tetragonal ordered CuS$_{0.5}$Te$_{0.5}$ [P4mm], free-standing 2D crystal, 3 ML; LDA; D(E) averaged from about 0.2 eV below to about 0.2 eV above E$_F$: 0.596 states/eV per atom
orthorhombic TiVO$_4$ [Cmmm], (100) slab, 13.0 Å thin film; GGA-PBE; D(E) averaged from about 0.2 eV below to about 0.2 eV above E$_F$: 0.271 states/eV per atom; spin polarization near the Fermi level: 99.43 %; maximum atom-resolved spin moment: 0.957 μ_B
tetragonal CoCuAl$_2$ [P4/mmm], (110) slab, 6.1 Å thin film; GGA-PBEsol; D(E) averaged from about 0.2 eV below to about 0.2 eV above E$_F$: 0.579 states/eV per atom; spin polarization near the Fermi level: -9.60 %
LaAuSb2 [P4/nmm], (100) surface, 4.4 Å film; LDA (remark: doubtful); D(E) averaged from about 0.2 eV below to about 0.2 eV above E$_F$: 0.501 states/eV per atom
monoclinic Li$_4$Mg [C2/m], (100) slab, 13.7 Å thin film; GGA-PBE; D(E) averaged from about 0.2 eV below to about 0.2 eV above E$_F$: 0.540 states/eV per atom
δ′-LiAl$_3$ [Pm-3m], (111) slab, 7.0 Å thin film; PBE+D3(BJ) (remark: doubtful); D(E) averaged from about 0.2 eV below to about 0.2 eV above E$_F$: 0.441 states/eV per atom
AuAg3 [P63/mmc], (0001) surface, 11.8 Å film; LDA (remark: doubtful); D(E) averaged from about 0.2 eV below to about 0.2 eV above E$_F$: 0.373 states/eV per atom
PdTiMoS6 [Cm], sheet, 2 layers; GGA-PBE; D(E) averaged from about 0.2 eV below to about 0.2 eV above E$_F$: 0.225 states/eV per atom
HfTiN2 [P4/mmm], (110) surface, 4.4 Å film; GGA-PBEsol; D(E) averaged from about 0.2 eV below to about 0.2 eV above E$_F$: 0.534 states/eV per atom
WTiSi2 [Imm2], (100) surface, 4.6 Å film; GGA-PBEsol; D(E) averaged from about 0.2 eV below to about 0.2 eV above E$_F$: 0.653 states/eV per atom
WMoSb2 [P-6m2], (11-20) surface, 7.1 Å film; GGA-PBE; D(E) averaged from about 0.2 eV below to about 0.2 eV above E$_F$: 0.713 states/eV per atom
TiMo3CN [Imm2], (010) surface, 8.5 Å film; GGA-PBE; D(E) averaged from about 0.2 eV below to about 0.2 eV above E$_F$: 0.700 states/eV per atom
tetragonal CoNiCdGe [P4mm]; LDA; D(E) averaged from about 0.2 eV below to about 0.2 eV above E$_F$: 0.576 states/eV per atom; ⟨v$_F$⟩: 3.681 10⁵ m/s
hexagonal ordered Hf$_{0.5}$Zr$_{0.5}$ [P-6m2], (11-20) slab, 9.5 Å thin film; LDA (remark: doubtful); D(E) averaged from about 0.2 eV below to about 0.2 eV above E$_F$: 0.945 states/eV per atom
trigonal VS$_2$ (vanadium disulfide) [P-3m1], free-standing 2D crystal, 1L; r2SCAN+rVV10; D(E) averaged from about 0.2 eV below to about 0.2 eV above E$_F$: 0.762 states/eV per atom
rhombohedral TiZrNTe$_2$ [R3m]; r²SCAN; D(E) averaged from about 0.2 eV below to about 0.2 eV above E$_F$: 0.382 states/eV per atom